Computed values

| Formula | Space group | System | Method | Remark | Result |
|---|---|---|---|---|---|
| tetragonal molybdenum disilicide | I4/mmm, tetragonal | decohesion between adjacent (101) planes, C11b structure, cut between atomic planes 0.98 Å apart, with Si outermost on both sides | r2SCAN+rVV10 on r2SCAN geometries | not checked against measurements | relaxed work of separation W_sep in the 1×1 surface cell (both surfaces combined) 5.22 J/m2; rigid W_sep (both faces together, unrelaxed) 5.56 J/m2; maximum traction under rigid separation (estimated at the r2SCAN peak-traction opening) 40.3 GPa |
| amorphous In-Ga-Zn-O (In:Ga:Zn = 3:1:1) | - | O atom (bonded to 3 In and 1 Zn; 3.36 Å from the defect) at an O vacancy (charge +2; the missing O was bonded to 2 In and 2 Zn; nearest metals In at 2.0 Å, Zn at 2.3 Å, Zn at 2.3 Å, In at 3.0 Å and Zn at 3.4 Å) | DFT-r2SCAN | such values missed their lab check; a learned potential made the glass; includes a lasting rearrangement of the glass | ¹⁷O quadrupolar coupling constant C_Q -2.41 MHz; electric field gradient asymmetry parameter 0.05 |